Computed values

According to HISS, Cd3MgSeTe3 (Cm) has a calculated E_g (direct) of 1.949 eV.